Relaxed structures from a DFT study of interstitial Pd at the 90° Shockley partial in Si (Fd-3m)

They can include metastable forms and reference structures, such as a clean host or a free molecule. Learned potentials proposed many of the starting structures, and made any amorphous part.

The defect in the dipole's cell (PdSi576), relaxed in r2SCAN:
577
Lattice="18.8602 -18.9094 0.0129 21.0645 18.9094 -0.0214 0 0 15.3992" pbc="T T T"
Si 19.651 -16.149 0.02
Si 21.837 -15.347 0.02
Si 15.075 -12.994 0.015
Si 21.742 -12.99 0.014
Si 17.296 -12.2 0.017
Si 23.926 -12.161 0.012
Si 10.547 -9.858 0.021
Si 17.263 -9.835 0.013
Si 23.9 -9.82 0.008
Si 19.489 -9.051 0.012
Si 19.519 -6.691 0.012
Si 26.127 -6.699 0
Si 8.258 -5.883 0.01
Si 15.069 -5.895 0.006
Si 21.746 -5.902 0.008
Si 28.339 -5.933 0.022
Si 28.382 -3.588 0.031
Si 15.167 -3.529 0.005
Si 21.849 -3.543 0.009
Si 3.68 -2.758 0.02
Si 17.44 -2.755 0.005
Si 24.084 -2.753 0.001
Si 17.736 -0.406 0.014
Si 1.087 0.397 0.029
Si 19.974 0.399 -0.003
Si 20.255 2.749 0.009
Si 34.019 2.711 0.022
Si 7.344 2.79 0
Si 13.745 2.894 0.016
Si 29.334 3.432 0.043
Si 22.504 3.544 0.01
Si 15.954 3.606 0.007
Si 36.231 3.55 0.004
Si 29.361 5.83 0.023
Si 16.016 5.941 0.008
Si 22.615 5.903 0.006
Si 18.225 6.712 0.003
Si 24.859 6.678 0.01
Si 31.606 6.653 0.008
Si 24.891 9.045 0.005
Si 11.644 9.061 -0.01
Si 18.247 9.059 0.005
Si 13.849 9.824 0.024
Si 20.455 9.849 -0.001
Si 27.126 9.829 0.016
Si 20.421 12.205 -0.004
Si 27.102 12.204 0.002
Si 16.021 12.938 -0.008
Si 22.63 12.994 -0.005
Si 22.536 15.353 -0.007
Si 18.103 16.134 -0.01
Si 3.352 -0.399 0.08
Si 7.632 0.427 0.071
Si 13.826 12.157 0.056
Si 30.595 -2.853 0.152
Si 13.349 0.613 0.263
Si 31.134 -0.608 0.656
Si 11.136 0.616 1.254
Si 33.334 -0.606 1.673
Si 11.719 -3.424 1.806
Si 10.58 2.867 1.759
Si 16.332 -16.145 1.939
Si 18.532 -15.344 1.943
Si 18.427 -12.987 1.938
Si 25.027 -12.96 1.922
Si 13.899 -12.254 1.938
Si 20.634 -12.197 1.936
Si 13.894 -9.861 1.93
Si 20.599 -9.841 1.933
Si 27.188 -9.82 1.906
Si 16.133 -9.061 1.939
Si 29.405 -9.097 1.925
Si 9.429 -9.037 1.946
Si 22.807 -9.042 1.934
Si 29.4 -6.778 1.932
Si 16.166 -6.685 1.941
Si 22.834 -6.692 1.932
Si 9.434 -6.634 1.932
Si 18.413 -5.907 1.937
Si 25.049 -5.91 1.925
Si 11.686 -5.823 1.869
Si 25.138 -3.558 1.927
Si 4.833 -3.535 1.949
Si 18.516 -3.543 1.94
Si 33.746 -2.896 1.933
Si 20.766 -2.751 1.93
Si 14.056 -2.7 1.909
Si 21.044 -0.399 1.914
Si 27.606 -0.429 1.883
Si 23.316 0.39 1.865
Si 37.717 0.404 1.913
Si 23.62 2.739 1.92
Si 4.085 2.76 1.933
Si 16.965 2.757 1.938
Si 32.735 3.389 1.933
Si 19.19 3.548 1.935
Si 25.915 3.489 1.918
Si 6.234 3.608 1.904
Si 12.713 3.73 1.921
Si 32.721 5.804 1.924
Si 19.295 5.904 1.93
Si 25.988 5.866 1.923
Si 12.736 6.037 1.93
Si 14.951 6.738 1.934
Si 21.52 6.698 1.93
Si 8.344 6.767 1.862
Si 28.266 9.029 1.939
Si 14.954 9.064 1.944
Si 21.554 9.058 1.928
Si 17.153 9.847 1.931
Si 23.779 9.846 1.927
Si 17.117 12.19 1.93
Si 23.754 12.211 1.924
Si 19.309 12.988 1.923
Si 25.978 13.008 1.927
Si 19.211 15.339 1.915
Si 21.396 16.142 1.916
Si 21.087 18.502 1.926
Si 31.592 -6.013 2.018
Si 27.354 -2.787 1.956
Si 7.057 -2.707 1.956
Si 14.529 -0.372 2.01
Si 4.484 0.413 2
Si 16.746 0.402 1.962
Si 30.384 2.646 2.029
Si 28.249 6.629 1.961
Si 31.572 -3.688 2.083
Si 6.795 -0.34 2.106
Si 29.803 0.339 2.312
Si 11.234 -0.342 3.462
Si 34.255 0.338 3.674
Si 9.471 3.682 3.695
Si 26.09 -9.071 3.838
Si 12.776 -9.03 3.847
Si 26.092 -6.744 3.849
Si 12.792 -6.631 3.825
Si 24.071 -2.76 3.847
Si 10.658 -2.649 3.754
Si 24.293 -0.405 3.825
Si 36.569 -0.415 3.78
Si 1.11 0.405 3.844
Si 26.512 0.368 3.778
Si 33.993 2.705 3.824
Si 13.685 2.783 3.828
Si 22.522 3.54 3.845
Si 36.218 3.533 3.832
Si 22.628 5.904 3.848
Si 9.452 6.007 3.764
Si 24.875 6.682 3.845
Si 24.909 9.059 3.847
Si 20.412 12.195 3.848
Si 27.146 12.251 3.847
Si 22.619 12.985 3.847
Si 22.519 15.341 3.841
Si 18.106 16.146 3.837
Si 19.66 -16.145 3.864
Si 21.843 -15.341 3.867
Si 15.068 -13.01 3.857
Si 21.738 -12.991 3.862
Si 17.292 -12.212 3.861
Si 23.929 -12.194 3.857
Si 10.547 -9.869 3.864
Si 23.891 -9.851 3.855
Si 17.264 -9.848 3.859
Si 19.489 -9.06 3.858
Si 19.52 -6.7 3.856
Si 28.306 -6.043 3.852
Si 15.054 -5.869 3.864
Si 21.744 -5.905 3.855
Si 8.321 -5.803 3.865
Si 28.327 -3.736 3.861
Si 34.814 -3.61 3.885
Si 15.126 -3.492 3.87
Si 21.845 -3.55 3.851
Si 8.31 -3.388 3.855
Si 3.655 -2.768 3.865
Si 17.419 -2.742 3.866
Si 3.34 -0.407 3.869
Si 17.722 -0.393 3.922
Si 13.43 0.426 3.901
Si 19.993 0.397 3.872
Si 20.27 2.749 3.855
Si 26.986 2.696 3.879
Si 7.299 2.892 3.856
Si 15.901 3.555 3.858
Si 29.357 5.822 3.916
Si 15.992 5.907 3.86
Si 31.608 6.637 3.857
Si 18.207 6.69 3.855
Si 11.643 6.772 3.852
Si 18.236 9.041 3.853
Si 11.639 9.091 3.858
Si 13.857 9.813 3.875
Si 20.444 9.839 3.853
Si 27.149 9.859 3.856
Si 13.841 12.135 3.905
Si 16.018 12.957 3.863
Si 30.462 -2.874 4.017
Si 29.325 3.423 3.977
Si 7.706 0.601 4.123
Si 29.904 -0.622 4.514
Si 9.909 0.607 5.124
Si 27.695 -0.62 5.522
Si 10.447 2.851 5.628
Si 11.709 -3.435 5.739
Si 33.415 -0.426 5.701
Si 37.705 0.396 5.697
Si 8.358 6.747 5.713
Si 21.108 18.51 5.739
Si 16.323 -16.152 5.773
Si 18.525 -15.354 5.784
Si 18.417 -12.996 5.789
Si 25.025 -12.945 5.795
Si 13.944 -12.204 5.782
Si 20.625 -12.207 5.788
Si 20.589 -9.851 5.785
Si 13.916 -9.829 5.77
Si 27.194 -9.831 5.759
Si 22.796 -9.06 5.779
Si 29.399 -9.067 5.793
Si 9.429 -9.048 5.791
Si 16.152 -9.046 5.781
Si 16.18 -6.68 5.778
Si 22.815 -6.714 5.781
Si 29.395 -6.746 5.8
Si 9.433 -6.646 5.787
Si 31.601 -6.008 5.837
Si 18.425 -5.905 5.78
Si 25.025 -5.946 5.774
Si 11.68 -5.832 5.764
Si 4.818 -3.553 5.78
Si 25.083 -3.61 5.775
Si 18.53 -3.546 5.779
Si 27.292 -2.902 5.764
Si 20.78 -2.751 5.779
Si 33.697 -2.79 5.787
Si 7.027 -2.709 5.771
Si 14.017 -2.695 5.818
Si 21.061 -0.402 5.79
Si 4.321 0.407 5.821
Si 16.588 0.408 5.846
Si 23.299 0.402 5.772
Si 16.954 2.75 5.785
Si 4.084 2.772 5.782
Si 23.597 2.751 5.78
Si 19.189 3.54 5.777
Si 25.87 3.524 5.781
Si 32.872 3.513 5.779
Si 6.24 3.629 5.8
Si 12.659 3.584 5.755
Si 12.704 5.929 5.762
Si 19.294 5.899 5.778
Si 25.971 5.891 5.781
Si 32.787 5.885 5.776
Si 14.916 6.697 5.785
Si 21.522 6.688 5.774
Si 28.228 6.662 5.811
Si 14.936 9.036 5.799
Si 21.554 9.049 5.774
Si 28.258 9.048 5.788
Si 17.142 9.821 5.779
Si 23.78 9.833 5.773
Si 17.117 12.164 5.777
Si 23.75 12.198 5.769
Si 19.304 12.988 5.771
Si 25.971 12.992 5.771
Si 19.213 15.345 5.765
Si 21.402 16.146 5.766
Si 31.576 -3.689 5.885
Si 6.529 -0.375 5.883
Si 14.265 -0.334 5.947
Si 30.649 2.677 5.877
Si 31.228 0.369 6.147
Si 9.815 -0.374 7.309
Si 26.773 0.326 7.538
Si 10.408 -2.682 7.596
Si 24.449 -0.413 7.639
Si 34.53 0.385 7.576
Si 9.467 3.676 7.587
Si 9.443 5.998 7.641
Si 19.647 -16.149 7.716
Si 21.834 -15.348 7.718
Si 15.08 -12.988 7.712
Si 21.74 -12.992 7.713
Si 17.299 -12.196 7.716
Si 23.924 -12.164 7.711
Si 10.55 -9.866 7.717
Si 17.266 -9.832 7.712
Si 23.897 -9.823 7.708
Si 12.786 -9.053 7.698
Si 19.491 -9.049 7.711
Si 26.104 -9.045 7.684
Si 12.814 -6.667 7.675
Si 19.519 -6.69 7.711
Si 26.12 -6.707 7.699
Si 8.259 -5.884 7.71
Si 15.07 -5.896 7.705
Si 21.747 -5.902 7.707
Si 28.33 -5.945 7.72
Si 28.365 -3.604 7.726
Si 34.799 -3.62 7.694
Si 8.185 -3.511 7.699
Si 15.167 -3.53 7.704
Si 21.85 -3.543 7.708
Si 3.68 -2.758 7.719
Si 17.441 -2.756 7.704
Si 24.084 -2.755 7.699
Si 17.738 -0.406 7.713
Si 36.731 -0.411 7.651
Si 1.086 0.397 7.727
Si 19.976 0.398 7.695
Si 20.258 2.748 7.706
Si 27.022 2.689 7.665
Si 34.065 2.727 7.685
Si 7.343 2.79 7.701
Si 13.745 2.895 7.716
Si 29.332 3.426 7.72
Si 22.508 3.543 7.706
Si 15.954 3.606 7.707
Si 36.262 3.562 7.684
Si 29.363 5.825 7.721
Si 16.015 5.941 7.709
Si 22.616 5.902 7.705
Si 31.61 6.641 7.702
Si 11.647 6.741 7.682
Si 18.225 6.712 7.704
Si 24.861 6.677 7.708
Si 24.892 9.044 7.704
Si 11.643 9.063 7.69
Si 18.247 9.059 7.706
Si 13.848 9.827 7.724
Si 20.455 9.849 7.699
Si 27.128 9.827 7.715
Si 20.421 12.205 7.695
Si 27.103 12.203 7.702
Si 16.016 12.951 7.692
Si 22.63 12.995 7.695
Si 22.536 15.353 7.692
Si 18.102 16.135 7.687
Si 30.572 -2.879 7.833
Si 3.351 -0.398 7.779
Si 7.631 0.427 7.771
Si 13.824 12.16 7.755
Si 13.349 0.613 7.962
Si 31.09 -0.632 8.305
Si 11.136 0.616 8.954
Si 33.32 -0.603 9.299
Si 11.719 -3.425 9.505
Si 10.58 2.867 9.459
Si 16.334 -16.14 9.635
Si 18.534 -15.343 9.643
Si 18.426 -12.986 9.639
Si 25.026 -12.96 9.622
Si 13.9 -12.256 9.639
Si 20.633 -12.198 9.636
Si 13.895 -9.862 9.629
Si 20.598 -9.842 9.633
Si 27.187 -9.821 9.606
Si 16.135 -9.061 9.639
Si 29.404 -9.097 9.626
Si 9.431 -9.043 9.643
Si 22.805 -9.045 9.634
Si 29.397 -6.777 9.632
Si 16.167 -6.685 9.641
Si 22.83 -6.696 9.632
Si 9.435 -6.638 9.63
Si 18.414 -5.906 9.637
Si 25.044 -5.917 9.625
Si 11.687 -5.824 9.569
Si 25.128 -3.567 9.628
Si 4.833 -3.535 9.648
Si 18.517 -3.543 9.64
Si 33.728 -2.882 9.639
Si 20.768 -2.751 9.63
Si 14.056 -2.701 9.608
Si 21.045 -0.4 9.614
Si 27.57 -0.449 9.593
Si 23.317 0.388 9.564
Si 37.715 0.41 9.599
Si 23.619 2.738 9.619
Si 4.08 2.76 9.633
Si 16.966 2.756 9.636
Si 32.813 3.404 9.606
Si 19.192 3.547 9.633
Si 25.913 3.488 9.616
Si 6.23 3.607 9.604
Si 12.713 3.73 9.621
Si 32.718 5.808 9.631
Si 19.296 5.902 9.629
Si 25.987 5.865 9.622
Si 12.736 6.038 9.63
Si 14.95 6.74 9.634
Si 21.521 6.697 9.628
Si 8.343 6.767 9.562
Si 28.267 9.026 9.638
Si 14.953 9.068 9.645
Si 21.554 9.058 9.627
Si 23.78 9.845 9.626
Si 17.151 9.851 9.63
Si 17.114 12.194 9.628
Si 23.754 12.21 9.623
Si 19.308 12.988 9.621
Si 25.978 13.008 9.626
Si 19.21 15.338 9.611
Si 21.396 16.143 9.615
Si 21.085 18.502 9.623
Si 31.589 -6.008 9.717
Si 27.343 -2.803 9.657
Si 7.057 -2.707 9.656
Si 14.529 -0.373 9.709
Si 4.481 0.413 9.7
Si 16.747 0.402 9.661
Si 30.309 2.662 9.734
Si 28.249 6.625 9.66
Si 31.557 -3.683 9.778
Si 6.794 -0.34 9.806
Si 29.771 0.319 9.994
Pd 32.157 1.202 10.448
Si 11.234 -0.342 11.161
Si 9.471 3.683 11.394
Si 26.089 -9.071 11.539
Si 12.776 -9.033 11.547
Si 12.792 -6.633 11.524
Si 24.07 -2.762 11.549
Si 10.659 -2.649 11.453
Si 24.286 -0.408 11.529
Si 36.592 -0.419 11.473
Si 34.296 0.348 11.454
Si 1.104 0.405 11.545
Si 26.501 0.369 11.488
Si 13.686 2.783 11.527
Si 22.522 3.54 11.545
Si 36.243 3.542 11.542
Si 22.627 5.904 11.548
Si 9.452 6.008 11.463
Si 24.875 6.682 11.545
Si 24.909 9.059 11.546
Si 20.412 12.195 11.547
Si 27.146 12.251 11.546
Si 22.619 12.985 11.546
Si 22.518 15.341 11.54
Si 18.107 16.142 11.534
Si 19.653 -16.145 11.569
Si 21.838 -15.342 11.569
Si 15.073 -13.004 11.559
Si 21.737 -12.992 11.562
Si 17.295 -12.208 11.562
Si 23.928 -12.195 11.557
Si 10.546 -9.872 11.564
Si 23.891 -9.852 11.555
Si 17.266 -9.844 11.559
Si 19.49 -9.058 11.558
Si 19.521 -6.699 11.557
Si 26.091 -6.744 11.55
Si 28.306 -6.043 11.554
Si 15.054 -5.87 11.564
Si 21.744 -5.905 11.556
Si 8.322 -5.804 11.564
Si 28.325 -3.736 11.566
Si 21.845 -3.55 11.553
Si 34.809 -3.603 11.582
Si 15.126 -3.493 11.569
Si 8.31 -3.389 11.554
Si 3.654 -2.767 11.564
Si 17.42 -2.743 11.566
Si 3.336 -0.406 11.569
Si 17.722 -0.393 11.621
Si 13.431 0.425 11.6
Si 19.993 0.397 11.572
Si 20.271 2.748 11.555
Si 26.966 2.699 11.588
Si 34.021 2.739 11.573
Si 7.298 2.892 11.556
Si 15.902 3.555 11.557
Si 29.348 5.822 11.621
Si 15.993 5.907 11.558
Si 31.602 6.633 11.565
Si 18.208 6.69 11.552
Si 11.644 6.773 11.551
Si 18.236 9.04 11.55
Si 11.638 9.093 11.558
Si 13.856 9.819 11.576
Si 20.444 9.839 11.552
Si 27.149 9.858 11.555
Si 13.839 12.142 11.606
Si 16.016 12.962 11.561
Si 30.46 -2.874 11.721
Si 29.294 3.424 11.696
Si 7.705 0.602 11.823
Si 29.903 -0.625 12.223
Si 9.909 0.607 12.823
Si 27.69 -0.617 13.229
Si 10.448 2.851 13.327
Si 11.709 -3.435 13.438
Si 37.701 0.396 13.405
Si 8.358 6.747 13.413
Si 21.106 18.508 13.443
Si 16.317 -16.153 13.491
Si 18.521 -15.355 13.496
Si 18.417 -12.996 13.49
Si 25.025 -12.945 13.495
Si 13.944 -12.203 13.484
Si 20.625 -12.207 13.488
Si 20.589 -9.852 13.486
Si 13.917 -9.828 13.471
Si 27.195 -9.83 13.459
Si 22.796 -9.06 13.48
Si 29.4 -9.066 13.494
Si 9.428 -9.047 13.491
Si 16.152 -9.046 13.482
Si 16.18 -6.679 13.478
Si 22.815 -6.714 13.482
Si 29.396 -6.745 13.501
Si 9.433 -6.646 13.486
Si 31.6 -6.003 13.542
Si 18.424 -5.905 13.481
Si 25.026 -5.945 13.475
Si 11.68 -5.832 13.463
Si 4.818 -3.553 13.479
Si 25.084 -3.61 13.479
Si 18.529 -3.546 13.479
Si 27.294 -2.899 13.47
Si 20.778 -2.751 13.48
Si 33.703 -2.801 13.495
Si 7.027 -2.71 13.47
Si 14.017 -2.695 13.517
Si 21.058 -0.402 13.492
Si 33.428 -0.44 13.453
Si 4.32 0.407 13.52
Si 16.588 0.408 13.545
Si 23.294 0.403 13.475
Si 16.954 2.75 13.484
Si 4.084 2.772 13.482
Si 23.59 2.753 13.485
Si 19.189 3.54 13.477
Si 25.86 3.528 13.489
Si 32.864 3.53 13.503
Si 6.24 3.629 13.5
Si 12.66 3.584 13.453
Si 12.704 5.929 13.461
Si 19.294 5.899 13.477
Si 25.968 5.894 13.483
Si 32.783 5.896 13.488
Si 14.916 6.697 13.483
Si 21.522 6.688 13.474
Si 28.224 6.667 13.514
Si 14.936 9.036 13.497
Si 21.554 9.049 13.473
Si 28.256 9.051 13.489
Si 17.143 9.819 13.476
Si 23.78 9.833 13.472
Si 17.118 12.161 13.472
Si 23.75 12.198 13.468
Si 19.304 12.988 13.47
Si 25.971 12.992 13.47
Si 19.213 15.345 13.465
Si 21.402 16.145 13.466
Si 31.576 -3.681 13.593
Si 6.528 -0.375 13.582
Si 14.265 -0.334 13.646
Si 30.642 2.68 13.585
Si 31.234 0.367 13.864
Si 9.815 -0.374 15.008
Si 26.769 0.331 15.239
Si 10.408 -2.682 15.296
Si 24.447 -0.411 15.34
Si 34.522 0.374 15.33
Si 9.468 3.675 15.286
Si 9.443 5.998 15.34
Si 12.785 -9.051 15.398
Si 26.107 -9.039 15.385
Si 12.814 -6.666 15.375
Si 34.808 -3.638 15.392
Si 8.185 -3.51 15.398
Si 36.729 -0.411 15.365
Si 27.023 2.692 15.367
Si 11.647 6.739 15.382
